compound, symmetry, system, method, remark, result
CH₃C(C)CC(CH₃)CHO(a) → CH₃C(C)CC(CH₃)CO(a) + H(a) on the Ru(101̄1) facet, -, -, harmonic transition-state theory on optB88-vdW//rev-vdW-DF2, the same calculation in rev-vdW-DF2 missed its lab check on barriers, "log10 of the forward rate constant in s⁻¹ (200 °C) 12.2; log10 of the forward rate constant in s⁻¹ (300 °C) 12.4; log10 of the forward rate constant in s⁻¹ (400 °C) 12.6; log10 of the backward rate constant in s⁻¹ (300 °C, per site at unit coverages) 7.3"
"AlMe2Cl adsorbed on AlN(0001), with three F for every four top Al atoms", -, "intact molecule, surface coverage 1.00 nm^-2", HSE06-D3//r2SCAN+rVV10, "not checked against measurements; the slab has an unscreened polarization field; counts from the monomer, though the vapour can be largely dimers; at best metastable, as a reacted form is lower in r2SCAN+rVV10; a bond of the surface opens", adsorption energy (negative if bound) -3.51 eV
clean W(110) surface, -, "reaction HfCl4 → HfCl3* + Cl* at a full inhibitor layer of trimethylamine (bound by NMe3 → C3H8N* + ½ H2; 3.4 per nm²), A = 1.48 nm², P = 10 Pa", transition-state theory on optB88-vdW//r2SCAN+rVV10, "not checked against measurements; from a constrained structure, not a true saddle; the inhibitors move aside, over an unknown barrier; the top may be a constrained point on the way into the layer; with estimated vibrations", "Arrhenius activation energy of the reaction from the adsorbed state (250 °C) 0.27 eV; log10 of the rate constant of the reaction from the adsorbed state in s⁻¹ (250 °C) 9.5; log10 of the reverse rate constant in s⁻¹ (250 °C) 7.2; log10 of the forward rate per site in s⁻¹, ignoring the reverse reaction (250 °C) 1.5"
alpha-quartz SiO₂, -, "beryllium at the silicon position (Be(Si)), spin magnetic moments of 1 and 0 μB in charge states -1 and -2, respectively", HISS, such values missed their lab check, emission width at 0 K (electron capture at charge -1) 0.75 eV
gas-phase reaction Zr(NMe2)4 + H2S → Zr(NMe2)3(SH) + HNMe2, -, -, transition-state theory on ωB97M-V//PBE0-D3(BJ), not checked against measurements; the reactants first form a complex; the barrier from the reactants' complex may be much higher, log10 of the rate per molecule in s⁻¹ under 100 Pa of the co-reactant (200 °C) 2.0; log10 of the rate per molecule in s⁻¹ under 100 Pa of the co-reactant (300 °C) 2.1; log10 of the rate per molecule in s⁻¹ under 100 Pa of the co-reactant (400 °C) 2.1
conversion of Rh(CH₂CHCH₂)₃* + H* to Rh(CH₂CHCH₂)₂* + CH₃CHCH₂* on the Si-terminated (011) slab of RhSi in the MnP structure (unit cell with b < a < c), -, -, optB88-vdW//rev-vdW-DF2, "the same calculation in rev-vdW-DF2 missed its lab check; the saddle is only one stage's, and another may be higher; the barrier may be too low, as DFT didn't follow the whole path; DFT didn't follow the whole path", activation barrier from the separately adsorbed reactants 1.05 eV
a-Si₃N₄ with 4.3 NH₂/nm² and 4.3 NH/nm², -, "bis(ethylcyclopentadienyl)ruthenium adsorbed on a full inhibitor layer of butyltrihydroxysilane (bound by Si(nBu)(OH)3 + NH2* → SiC4H11O3* + NH3; 3.4 per nm²), less one molecule per cell,, 1.16 nm² of surface per supercell", r2SCAN+rVV10, not checked against measurements; one patch of a glass that a learned potential made; the reference layer relaxed to a lower form; the slab has a lower form, molecular adsorption energy (negative if bound) -1.25 eV
gaseous SnF(OH)3, -, name: fluorotrihydroxotin, ωB97X-D3(BJ), -, Hirshfeld charge on the Sn atom 0.85 e; Hirshfeld charge on the F atom -0.30 e; Hirshfeld charge on each hydroxo ligand -0.18 e
the gas-phase silylation Al(CH3CH(CH3)O)(CH3)2 + Si2H6 → Al(CH3CH(CH3)O)(SiH3)(CH3) + SiH3CH3, -, -, ωB97X-D3(BJ), -, Al-Si distance (new bond in the first product) 2.44 Å; Al-Si Mayer bond order (new bond in the first product) 0.92; Hirshfeld charge on the Al in the first product 0.52 e; Si-C distance (new bond in the second product) 1.87 Å; Si-C Mayer bond order (new bond in the second product) 1.10; Hirshfeld charge on the Si in the second product 0.31 e
gas-phase reaction BHI2 → BHI + I, -, -, r2SCAN-D4//PBE0-D3(BJ), not checked against measurements, reaction enthalpy at 298 K 329.0 kJ/mol
rutile SnO₂, -, "gallium at the tin position (Ga(Sn)), charge +1, spin 1, about C2v symmetry, nucleus: Sn with 6 O at 2.05 to 2.09 Å, 3.57 Å from the atom with the most spin, mean of 4 alike", r2SCAN on HSE06 geometries, -, net spin on the atom (in its Voronoi cell) -0.001 electrons
amorphous In-Ga-Zn-O (In:Ga:Zn = 5:1:6), -, "O atom (bonded to 2 In and 1 Zn; 3.26 Å from the defect) at an O vacancy (charge 0; the missing O was bonded to 1 In and 3 Zn; nearest metals In at 1.5 Å, Zn at 1.8 Å, Zn at 1.9 Å, Zn at 2.6 Å and Zn at 3.0 Å)", HSE06 on r2SCAN geometries, such values missed their lab check; a learned potential made the glass, quadrupole coupling C_Q of ¹⁷O 3.59 MHz
the gas-phase dissociative electron attachment e⁻ + SnH3Et → SnH3 + C2H5⁻, -, -, B2GP-PLYP-D3(BJ)//ωB97X-D3(BJ), not checked against measurements, thermochemical threshold energy at 0 K 3.06 eV
"W(CH₃)₂(a) → W(CH₃)(a) + CH₃(a) at the Si-terminated WSi₂(112) surface, tetragonal polymorph", -, -, harmonic transition-state theory on r2SCAN+rVV10//rev-vdW-DF2, "the same calculation in rev-vdW-DF2 missed its lab check on barriers; no saddle, as the path falls straight to the products", "log10 of the backward rate constant in s⁻¹ (300 °C, per site at unit coverages) 6.8"
bond scission of adsorbed CH₃C(C)CH that gives CH₃CC* and CH* on the Si-terminated (101̄2) surface of TaSi₂, -, -, harmonic transition-state theory on r2SCAN+rVV10//rev-vdW-DF2, the same calculation in rev-vdW-DF2 missed its lab check on barriers, "log10 of the forward rate constant in s⁻¹ (200 °C) -4.6; log10 of the forward rate constant in s⁻¹ (300 °C) -1.6; log10 of the forward rate constant in s⁻¹ (400 °C) 0.6; log10 of the backward rate constant in s⁻¹ (300 °C, per site at unit coverages) 0.8"
isolated slab with 2 metal-atom layers built from bulk P42/nmc Hf₀.₅Zr₀.₅O₂ in the (110) orientation, -, "indexing cell: 3.6 × 3.6 × 5.2 Å, cation order: alternating Hf/Zr planes, H₂O coverage: 2 per 26 Å² cell on each face", LDA on r2SCAN+rVV10 geometries, not checked against measurements; sensitive to the arrangement of H, magnitude of the difference between its faces' vacuum levels 0.01 eV
amorphous Al₂O₃ surface with OH at an areal density of 7.2 nm⁻², -, "Si atom (bonded to F and 3 C) of intact adsorbed SiMe3F, adsorbed at an areal density of 0.90/nm²", PBEsol ΔSCF on r2SCAN+rVV10 geometries, "not checked against measurements; one small patch, and a learned potential made the glass; the surface is metastable, as it has a lower form", core-level Si 2p3/2 binding-energy shift (relative to Si bonded to F and 3 C in gaseous SiMe3F) 0.18 eV
BN, F4̄3m, "hydrogen at the nitrogen position (H(N)), charge +2, defect conc. 1E20 cm-3, w/o free-carrier scattering", r2SCAN + T-matrix and Boltzmann transport, this method missed its lab check on dopants that give free carriers, lattice thermal conductivity at 300 K (with only the defect's mass change) 716 W/(m K)
bare anatase TiO2(101), -, "surface Ti atom (bonded to 5 O, and to O of the adsorbate; 0.7 Å below the adsorbate-free surface's top heavy atom; one of 2 alike) beside reacted hexafluoroacetylacetone (enol) (split into C5HF6O2 (on Ti) and H (on O)), coverage 0.86 per nm²", r2SCAN ΔSCF on r2SCAN+rVV10 geometries, "its lab check passed, but had no case like this; other products may be lower; less sure, as electrons probably drifted into a level that the hole pulls down; less sure for a transition metal in a compound", core-level Ti 2p3/2 binding-energy shift (relative to the substrate's own line) -0.04 eV; final-state (screening) part of the Ti 2p3/2 shift (relative to the substrate's own line) 0.06 eV
polar orthorhombic (Pca21) ZrO2 with Sc on 12.5% of the cation sites and Ta on 12.5% of the cation sites, -, "stress-free, one quasi-random Zr24Sc4Ta4O64 cell, single domain, axis 1 the long one and 3 along the polarization as counted from fluorite", r²SCAN, not checked against measurements, elastic constant C11 324 GPa; elastic constant C22 379 GPa; elastic constant C33 373 GPa; elastic constant C23 121 GPa; elastic constant C13 88 GPa; elastic constant C12 121 GPa
Au-Al compound AuAl, P2₁/m, "at stoichiometry, unit cell with monoclinic angle β = 92°", RPBE + transition-state theory with r2SCAN vibrations, the same calculation in r2SCAN missed its lab check on diffusion in compounds; a lower path may exist, Arrhenius activation energy at 300 °C of the net-transport (not tracer) diffusivity of Al (along b) 1.31 eV; log10 of the net-transport (not tracer) diffusivity of Al in cm²/s at 100 °C (along b) -18.7; log10 of the net-transport (not tracer) diffusivity of Al in cm²/s at 300 °C (along b) -12.6; log10 of the net-transport (not tracer) diffusivity of Al in cm²/s at 400 °C (along b) -10.9
"aqueous conversion of [Cu(HO2)(OH)(H2O)3] (square pyramidal, doublet, ligand bound by 1 O, protonated at O) to [Cu(HO2)(OH)(H2O)2] (square planar, doublet, ligand bound by 1 O, protonated at O)", -, "balanced by liquid water; ligand, in any protonation state: peroxide", ωB97M-V/SMD//B3LYP-D4 with no outer waters, not checked against measurements, standard Gibbs energy change at 25 °C -0.6 kJ/mol
amorphous Al2SiO5, -, "reaction Si-O + HF → Si-F + H-O of one molecule with one Si-O bond, at one 1.57 Å bond picked for a low transition state, with the attacked Si bonded to 4 O, and the leaving O to 1 Si and 1 Al at an angle of 121° to the bond, at the transition state", r2SCAN+rVV10, a learned potential made the glass; other bonds change too; the attacked bond doesn't fully break, distance from the attacked Si to the leaving O 1.64 Å; distance from the attacked Si to the molecule's F 2.58 Å; distance from the molecule's F to the transferred H 1.16 Å; distance from the leaving O to the transferred H 1.19 Å
polar o-Hf₀.₅Zr₀.₅O₂ with 6.25% of the cations replaced by Sc and 1.56% of the O sites left vacant as compensation, -, "epitaxially strained to the (111) plane of the polar phase at +3% biaxial strain, in its own lowest-energy orientation, single Hf₁₅Zr₁₅Sc₂O₆₃ SQS", HSE06 on r2SCAN+rVV10 geometries, not checked against measurements, highest filled level relative to the polar Pca21 film's (aligned at the anions) 0.00 eV; lowest empty level relative to the polar Pca21 film's (aligned at the anions) 0.00 eV